Calculated properties

According to rSCAN, ScAu2 [I4/mmm, #139] has a density of states within about 0.2 eV of the Fermi level of 0.327 states/eV per atom and a mean Fermi velocity of 6.123 10⁵ m/s.
According to DFT (LDA), VPtTe4 [P2/m, #10] has a density of states within about 0.2 eV of the Fermi level of 0.668 states/eV per atom, a spin polarisation near the Fermi level of 44.20 % and a largest spin moment on one atom of 1.413 μB.
At the DFT-PBEsol level, AgTlSe2 [I41/amd, #141] shows a density of states within about 0.2 eV of the Fermi level of 0.557 states/eV per atom and an energy relative to the P3m1 structure of -24.27 meV/atom.
According to DFT-PBE, PdAu [R-3m, #166] (+2.4% uniaxial deformation along [1-100], cell otherwise fixed) (remark: doubtful: the average over energy may be far from the value at the Fermi level itself, and can even change the other way) has a density of states within about 0.2 eV of the Fermi level of 0.674 states/eV per atom.
According to DFT-PBE, ε-Fe has a density of states within about 0.2 eV of the Fermi level of 1.256 states/eV per atom and a mean Fermi velocity of 3.607 10⁵ m/s.
According to r2SCAN+rVV10, NbWSe2S2 [P3m1, #156] has a density of states within about 0.2 eV of the Fermi level of 0.448 states/eV per atom.
According to LDA+SOC, Hf2CN [R-3m, #166] has a density of states within about 0.2 eV of the Fermi level of 0.230 states/eV per atom and a mean Fermi velocity of 8.839 10⁵ m/s.
According to DFT-r2SCAN, Ir2Si [P63/mmc, #194] has a density of states within about 0.2 eV of the Fermi level of 0.470 states/eV per atom.
According to DFT-r2SCAN, TaTiSiGe [Pmm2, #25] (constrained to the ZrTiSiGe lattice) has a density of states within about 0.2 eV of the Fermi level of 0.488 states/eV per atom.
According to DFT-r2SCAN, Li2CdPb [F-43m] has a density of states within about 0.2 eV of the Fermi level of 0.106 states/eV per atom.
At the WC level, BaCa2PbS [P4/mmm, #123] (remark: doubtful) shows a density of states within about 0.2 eV of the Fermi level of 0.167 states/eV per atom.
According to DFT (LDA), α-ThSi2 has a density of states within about 0.2 eV of the Fermi level of 0.714 states/eV per atom.